First-principles data

Task: estimate the HSE result for Cd on the Si site (Cd_Si) in 4H-CSi (ground-state configuration in each charge state) (remark: not checked against measurements).
Answer: transition level above the valence band top at a hydrostatic volume change of -1.5% (0/-1) 1.052 eV, transition level above the valence band top at a hydrostatic volume change of +1.5% (0/-1) 1.029 eV, transition level above the valence band top at -2% biaxial strain in the (001) plane (0/-1) 1.072 eV, transition level above the valence band top at +2% biaxial strain in the (001) plane (0/-1) 0.843 eV, transition level above the valence band top at -1% strain under uniaxial stress along [100] in the most favourable orientation (0/-1) 0.968 eV and transition level above the valence band top at +1% strain under uniaxial stress along [100] in the most favourable orientation (0/-1) 0.948 eV

Task: estimate the transition-state theory on ωB97M-V//r2SCAN+rVV10 result for the reaction O-H* + Ru(PhEt)(Et-chd) → O-Ru(PhEt)(Et-chd·H)* (Ru(PhEt)(Et-chd) = (1-ethyl-1,4-cyclohexadiene)(ethylbenzene)ruthenium) at a full inhibitor layer of bis(dimethylamino)dimethylsilane (bound by SiMe2(NMe2)2 + H* → SiC4H12N* + C2H7N; 0.7 per nm²) on SiOCH, modeled as methylated amorphous SiO2 with 2.8 Si-CH3 and 1.4 OH per nm² (in-plane cell area 1.45 nm², pressure of the gas 10 Pa) (remark: not checked against measurements; one patch of a glass that a learned potential made; the slab may have a lower form; with estimated vibrations).
Answer: Arrhenius activation energy of the reaction from the adsorbed state (250 °C) 1.83 eV, log10 of the rate constant of the reaction from the adsorbed state in s⁻¹ (250 °C) -5.0, log10 of the reverse rate constant in s⁻¹ (250 °C) 2.3 and log10 of the forward rate per site in s⁻¹, ignoring the reverse reaction (250 °C) -13.0

Task: estimate the r2SCAN+rVV10 result for TiO2 (rutile) ((100) film clamped to the lattice of RhO2, space group Pnn2, the ideal rutile cell's axes) (remark: not checked against measurements; undoped rutile TiO2 comes out much too soft).
Answer: mean polar displacement of Ti along a 0.000 Å, mean polar displacement of Ti along b 0.000 Å and mean polar displacement of Ti along c 0.139 Å

Task: estimate the r²SCAN result for a Ga atom (neighbours O at 1.79, 1.85 and 1.93 Å; nearest metal Zn at 2.92 Å; 1.85 Å from the defect) with the most spin in its sphere at an O vacancy (charge +1; the missing O was bonded to 1 In and 2 Ga; nearest metals Ga at 1.9 Å, In at 2.2 Å, Ga at 2.6 Å, Zn at 3.2 Å and Zn at 3.3 Å) in amorphous InGaZnO4 of low density (4.75 g/cm³) (remark: a learned potential made the glass; this form is never the stable one in HSE06).
Answer: net s spin on the atom (in its PAW sphere) 0.059 electrons, net p spin on the atom (in its PAW sphere) 0.072 electrons and net d spin on the atom (in its PAW sphere) 0.013 electrons

Q: What does HSE06 on r2SCAN+rVV10 geometries give for polar orthorhombic Hf0.5Zr0.5O2 (space group 29) with cation-site Be at 6.25% and compensating O vacancies on 3.12% of the O sublattice (fully relaxed, one Hf15Zr15Be2O62 SQS, lowest unconstrained polarization switching pathway found for 32 f.u.) (remark: not checked against measurements; the saddle is unconfirmed; may be too low)?
A: The switching barrier is 98.2 meV per formula unit.

Task: estimate the r2SCAN+rVV10 result for tricarbonyl(cycloheptatriene)molybdenum adsorbed on a full inhibitor layer of butanal (bound by butanal → C4H7O* + ½ H2; 5.9 per nm²), less one molecule per cell, on bare Mo(110) (1.54 nm² cell) (remark: not checked against measurements).
Answer: molecular adsorption energy (negative if bound) -0.66 eV

Q: What does RPBE ΔSCF on r2SCAN+rVV10 geometries give for an O atom (in C4H10AlO; bonded to C and Al, and to Al of the surface) of reacted AlMe2(OiPr) (split into C4H10AlO (on Al and Ru) and CH3 (on Ru)) on bare RuAl(110) (coverage 1.00 per nm²) (remark: not checked against measurements; other products may be lower)?
A: The core-level O 1s binding-energy shift (relative to O bonded to C and Al in gaseous AlMe2(OiPr), after adding the adsorbate-free surface's work function) is -0.65 eV.

Task: estimate the HSE06 ΔSCF on r2SCAN+rVV10 geometries result for a surface Ga atom (bonded to 3 N; 0.5 Å below the surface's top heavy atom; one of 3 alike) of GaN(0001), with H on three in four of the top Ga atoms (remark: its lab check passed, but had no case like this; the slab has an unscreened polarization field; its calibration, in a metal, may not carry over).
Answer: core-level Ga 2p3/2 binding energy (from the vacuum level, calibrated to one measured line) 1123.57 eV

Task: estimate the rev-vdW-DF2 result for CO at an selenium site in freestanding monolayer 2H-MoSe2.
Answer: most stable charge with Fermi level in mid gap 0.00 e

Task: estimate the HSE06 on r2SCAN+rVV10 geometries result for antipolar orthorhombic (Pbca) HfO2 with Ce on 37.5% of the cation sites (stress-free, one quasi-random Hf20Ce12O64 cell) (remark: not checked against measurements; the polar phase is strongly distorted).
Answer: highest filled level relative to the polar Pca21 phase's (aligned at the anions) -0.04 eV and lowest empty level relative to the polar Pca21 phase's (aligned at the anions) -0.04 eV

Q: What does r²SCAN give for the nitrogen-on-oxygen substitutional defect in amorphous indium-gallium-zinc oxide (In:Ga:Zn molar ratio of 2:3:1) (on a threefold-coordinated O site with Ga (1.84, 1.85 Å) and In (2.16 Å) neighbors in the pristine host) (remark: a learned potential made the glass; not checked against measurements, and a related check on crystals missed; a single hole may be bound too weakly; one site in one model; the holes would rather be in the valence band)?
A: The transition level below conduction band (+1/0) is 1.77 eV and the transition level above valence band (+1/0) is -0.15 eV.

Task: estimate the PBEsol on HSE06 geometries result for the Al-H pair (Al_Si–H_i) in β-N4Si3 (charge -1, spin 1/2, about Cs symmetry, nucleus: Al with 4 N at 1.83 to 1.84 Å, part of the defect, 2.59 Å from the atom with the most spin) (remark: this charge is never the stable one).
Answer: quadrupole coupling eQVzz/h of ²⁷Al 2.63 MHz and net spin on the atom (in its Voronoi cell) 0.000 electrons

Task: estimate the scalar-relativistic LDA result for a single gas-phase pair of neutral F and Cs atoms (most stable electronic state found, E = 0 for the dissociated atoms) (remark: not checked against measurements).
Answer: interaction energy (1.1 Å apart) 43.59 eV, interaction energy (1.2 Å apart) 25.08 eV, interaction energy (1.3 Å apart) 13.84 eV, interaction energy (1.4 Å apart) 6.849 eV, interaction energy (1.5 Å apart) 2.341 eV and interaction energy (1.6 Å apart) -0.676 eV

Task: estimate the LAK on r2SCAN geometries result for an O atom (bonded to 1 In and 2 Zn at 1.95 to 2.05 Å) in amorphous In-Zn oxide (In:Zn = 1:2) (defect-free, quenched sample 2) (remark: such values missed their lab check; a learned potential made the glass).
Answer: quadrupole coupling C_Q of ¹⁷O 2.20 MHz

Q: What does PBEsol on r2SCAN geometries give for an extra Cu atom in amorphous GeO2 (charge 0, mean over cells' lowest sites) (remark: not checked against measurements; a learned potential made the glass)?
A: The solution energy (against bulk Cu) is 1.79 eV and the solution energy (against a free Cu atom) is -2.28 eV.

Task: estimate the r²SCAN result for a Zn atom (neighbours O at 1.97, 2.00 and 2.07 Å; nearest metal Zn at 2.86 Å; 1.85 Å from the defect) at an O vacancy (charge +1; the missing O was bonded to 4 Zn; nearest metals Zn at 1.8 Å, Zn at 1.8 Å, Zn at 1.9 Å, Zn at 2.1 Å and Ga at 3.4 Å) in amorphous In-Ga-Zn oxide (In:Ga:Zn = 5:1:6) (remark: a learned potential made the glass; it may ionize in a larger cell; this form is never the stable one in HSE06).
Answer: net s spin on the atom (in its PAW sphere) 0.020 electrons, net p spin on the atom (in its PAW sphere) 0.018 electrons and net d spin on the atom (in its PAW sphere) 0.013 electrons

Q: What does r2SCAN+rVV10//rev-vdW-DF2 give for the reaction AlHCl* → AlH* + Cl* on Al/Co-terminated CoAl(110) (remark: the same calculation in rev-vdW-DF2 missed its lab check; the slab's lower magnetic state isn't used)?
A: The activation barrier from the adsorbed reactant is 1.11 eV.

Q: What does RPA@PBEsol//r2SCAN+rVV10 give for TiCl4 adsorbed on the bare (111) facet of Ir (not dissociated, surface concentration 0.98E14 cm-2) (remark: not checked against measurements)?
A: The adsorption energy (negative if bound) is -2.04 eV.

Q: What does r2SCAN+rVV10//rev-vdW-DF2 give for CH3CHCH* → CH3CCH* + H* on Ru(10-11) (remark: not checked against measurements)?
A: The reaction energy (each species adsorbed separately) is -0.76 eV.

Q: What does HSE give for Zr_S defect in a free-standing 1T-ZrS2 monolayer (remark: the same atoms are lower as another defect; such values missed their lab check)?
A: The transition level above valence band (+1/0) is 1.77 eV, the transition level below conduction band (+1/0) is 0.28 eV and the transition level relative to the vacuum level (+1/0) is -5.34 eV.

Task: estimate the rev-vdW-DF2//r2SCAN+rVV10 result for the reaction Ga(HCOO)* + HCOOH(g) → Ga(HCOO)2* + H* (on O) at a top Ga atom (originally bonded to 3 O) on unmodified β-Ga2O3(010) surface (1.37 nm² supercell) (remark: not checked against measurements; a state may be metastable; the surface is metastable, as it has a lower form).
Answer: reaction energy of the ligand's uptake -2.40 eV

Task: estimate the r2SCAN+rVV10 result for an inhibitor layer of (dimethylamino)dimethyl(3,3,3-trifluoropropyl)silane (bound by SiMe2(C2H4CF3)(NMe2) + H* → SiC5H10F3* + C2H7N) on a-Al2O3 with an OH site density of 7.2 sites/nm² (surface cell area 1.11 nm²) (remark: this method missed its lab check on layers' densities and losses; one patch of a glass that a learned potential made; the slab has a lower form).
Answer: reaction energy per added molecule (from 0 to 0.9 per nm²) -1.32 eV, reaction energy per added molecule (from 0.9 to 1.8 per nm²) -1.34 eV and reaction energy per added molecule (from 1.8 to 2.7 per nm²) -0.75 eV

Q: What does B2GP-PLYP-D3(BJ)//ωB97X-D3(BJ) give for the gas-phase ion-pair formation e⁻ + SnCl3(dmae) → SnCl3⁻ + dmae⁺ (rearranged) + e⁻ (dmae: 2-dimethylaminoethoxo) (remark: not checked against measurements)?
A: The thermochemical threshold energy at 0 K is 4.48 eV.

Q: What does rev-vdW-DF2 with spin-orbit coupling give for a 3-layer stack of InSe in AbbA BccB AbbA stacking (site order bottom to top, uppercase = anion, symmetric double-gate doping, T_el = 300 K, fixed ions) (remark: not checked against measurements)?
A: The share of the carriers on layer 1 from the bottom with 3×10¹³ holes per cm² is 0.29, the share of the carriers on layer 2 from the bottom with 3×10¹³ holes per cm² is 0.42, the share of the carriers on layer 3 from the bottom with 3×10¹³ holes per cm² is 0.29, the share of the carriers on layer 1 from the bottom with 1×10¹³ holes per cm² is 0.27, the share of the carriers on layer 2 from the bottom with 1×10¹³ holes per cm² is 0.45 and the share of the carriers on layer 3 from the bottom with 1×10¹³ holes per cm² is 0.27.